Simulation summary

When an O atom (neighbours Ga at 1.77 Å (which has 4 O), Ga at 1.82 Å (4 O); 3.6 Å from the defect) at an O vacancy with one H 2.1 Å away (charge -1; as H on metal; the missing O was bonded to 1 Ga and 2 Zn; the metals nearest to the vacant site are Zn at 1.4 Å, Ga at 1.6 Å, Zn at 2.8 Å, Zn at 3.4 Å and Zn at 3.6 Å) in amorphous InGaZnO$_4$ is calculated with r2SCAN ΔSCF (remark: not checked against measurements; a learned potential made the glass; metals trap two of the electrons, and in HSE06 such forms are almost never as stable as charge +1; without the cell's charged background, about 0.2 eV higher per unit of positive charge), the O 1s core-level binding energy shift relative to the O average in the defect-free film is -0.18 eV.
When the substitutional Ti-S pair (both on Ru sites) in ruthenium metal [P6$_3$/mmc] (96-atom host supercell) is calculated with PBEsol on rescaled r2SCAN geometries (remark: not checked against measurements; only an order of magnitude, with no vibrational entropy), the log₁₀ K$_{eq}$ for the pairing reaction X + Y ⇌ XY at 100 °C (dilute limit, concentrations normalized per host atom) is 4.9 and the log₁₀ K$_{eq}$ for the pairing reaction X + Y ⇌ XY at 400 °C (dilute limit, concentrations normalized per host atom) is 3.1.
When C$_{O}$–Si$_{Hf}$ in monoclinic hafnium dioxide [P2$_1$/c] (O site with Hf coordination number 4 and average bond distance 2.20 Å, supercell moment 0 μB for charge 0, 1 μB for charge -1) is calculated with DD-r2SCAN (remark: it has rearranged away from the named sites; one charge is never the lowest (negative U); a lower electronic state was found; one vibration describes it poorly; other motions may carry the capture; the carrier changes its orbital on the way; the host also self-traps holes; such barriers missed their lab check, and real ones can be far lower), the nonradiative hole capture barrier in the Marcus approximation, charge state -1 before capture is 0.14 eV.
When the reaction Hf(OCH3)3* + F* → HfF(OCH3)3(g) at the added Hf atom (originally bonded to 6 F) on HfF$_4$(100) plus one HfF$_4$ unit (A = 1.52 nm² per surface cell) is calculated with ωB97M-V//r2SCAN+rVV10 (remark: not checked against measurements), the energy required for desorption of the etch product is 3.19 eV.
We ran binary-encounter-Bethe (BEB) theory on G0W0 levels//ωB97X-D3(BJ) on gaseous ZnH(tBu) (name: (tert-butyl)hydridozinc) (remark: not checked against measurements) and found that its total electron-impact ionization cross section at 70 eV is 15.3 Å², its total electron-impact ionization cross section at 100 eV is 15.0 Å², its total electron-impact ionization cross section at 200 eV is 12.3 Å², its total electron-impact ionization cross section at 500 eV is 7.54 Å² and its total electron-impact ionization cross section at 1000 eV is 4.71 Å².
When Au on Ge's site at the perfect screw dislocation in Ge [Fd-3m] (Burgers vector 1/2⟨110⟩, line along ⟨110⟩, core structure: glide set, reconstructed with a double period, one defect per 16.1 Å of line) is calculated with r2SCAN (remark: not checked against measurements), the ε(0/-1) − E$_{VBM}$,bulk at the core is 0.10 eV, the Fermi level above the bulk VBM at which the defect in the bulk changes between charge states +1 and 0 is 0.05 eV and the Fermi level above the bulk VBM at which the defect in the bulk changes between charge states 0 and -1 is 0.14 eV.
When the reaction MoI2* → MoI* + I* on Si-terminated Mo5Si3(110) is calculated with optB88-vdW//rev-vdW-DF2 (remark: the same calculation in rev-vdW-DF2 missed its lab check; the barrier may be too low, as DFT didn't follow the whole path), the activation energy from the adsorbed reactant is 1.46 eV.
We ran LC-ωPBE-D3(BJ)/SMD//B3LYP-D4 on the aqueous-phase hydrolysis of the In-O linkage by H$_3$O⁺ in the In(OH)F(H$_2$O)-OIn(OH)$_2$(H$_2$O) cluster representing In$_2$O$_3$ (3 extra explicit H2O, [etchant] = 1 M, hydrolysis pathway) (remark: this method missed its lab check; the change with temperature is unreliable; the metal has fewer neighbors than in many solids, so may react far more easily than its film; the metal may hold too few waters; ωB97M-V's barriers on metals are below measured ones; forms with a further bridge, which can be much lower, were left out) and found that its log₁₀(k$_{TST}$/s⁻¹) per bond (80 °C, [etchant] = 1 M) is 7.0 and its log₁₀(k$_{TST}$/s⁻¹) per bond (160 °C, [etchant] = 1 M) is 8.0.
We ran harmonic transition-state theory on RPBE//rev-vdW-DF2 on the reaction SiBr(CH3)2* → SiBrCH3* + CH3* on W(110) and found that its log10 k$_f$(200 °C) in s⁻¹ is 6.9, its log10 k$_f$(300 °C) in s⁻¹ is 7.7, its log10 k$_f$(400 °C) in s⁻¹ is 8.3 and its base-10 logarithm of the per-site reverse rate constant in s⁻¹ at 300 °C and unit coverages is 10.8.
When SiH$_2$CH$_3$/NiSi(111) (Ni/Si termination, Cp precoverage 1.9 nm⁻²) (lateral cell area: 1.54 nm²) is calculated with r2SCAN+rVV10//rev-vdW-DF2 (remark: the same calculation in rev-vdW-DF2 missed its lab check on clean surfaces; the clean surface's cell may differ in width), the ΔE$_{ads}$ relative to the clean surface (positive = weaker adsorption) is 0.02 eV.
We ran HSE06 ΔSCF on r2SCAN geometries on a Zn atom (with a share of the trapped electrons; neighbours O at 1.98, 1.98 and 2.16 Å; nearest metal Zn at 2.51 Å; 1.51 Å from the defect) at an O vacancy (charge 0; the missing O was bonded to 1 In and 3 Zn; nearest metals Zn at 1.5 Å, Zn at 1.6 Å, Zn at 1.6 Å, In at 2.4 Å and Zn at 3.6 Å) in amorphous 1:1:4 indium-gallium-zinc oxide (remark: not checked against measurements; a learned potential made the glass) and found that its Zn 2p core-level binding energy shift relative to the Zn average in the defect-free film is 0.43 eV.
When thermal ALD of Rh on Rh(111) from Rh(EtCp)(CO)2, then CH3CH2OH (doses: 10 Pa for 2 s then 100 Pa for 10 s, with 5 s purges) is calculated with a mean-field microkinetic model on RPBE//rev-vdW-DF2 (worse than guessing on published processes) (remark: this model missed its lab check; the model has no sink for the precursor's carbon, so any that stays limits growth; unlimited, CVD-like growth from an endless supply of gas, with solid C favoured; not yet steady), the net areal density of Rh atoms added per cycle at 100 °C is 2.8 atoms/nm², the net areal density of Rh atoms added per cycle at 200 °C is 10 atoms/nm² and the net areal density of Rh atoms added per cycle at 300 °C is 25 atoms/nm².
We ran r2SCAN+rVV10 on layered hexagonal (held flat) GaN with Be on 12.5% of the cation sites and Ge on 12.5% of the cation sites (stress-free, one quasi-random Ga36Be6Ge6N48 cell) (remark: not checked against measurements) and found that its relative energy (wurtzite phase = 0) is 458.9 meV per formula unit.
When the reactant complex of the gas-phase protolysis ZrF4 + H2O2 → Zr(OOH)F3 + HF (singlet) is calculated with r2SCAN-D4//ωB97X-D3(BJ) (remark: not checked against measurements), the ΔH(298 K) relative to separated reactants is -68.6 kJ/mol.
When the step in which adsorbed Al(CH₃)₂ClF and adsorbed RuF₄ react to give adsorbed Ru(CH₃)F₄ and adsorbed Al(CH₃)ClF on Al/Ru-terminated RuAl(110) is calculated with RPBE//rev-vdW-DF2 (remark: this method puts whole depositions too far uphill; an adsorbate has partly split), the reaction energy relative to isolated adsorbed species, without coadsorbate interactions is -0.40 eV.
We ran ωB97X-D3(BJ) on gaseous W(CO)5(py)⁻ (doublet, anion of: pentacarbonyl(pyridine)tungsten) and found that its maximum Hirshfeld spin on an individual carbonyl ligand is 0.02 and its Hirshfeld spin density on py is 0.96.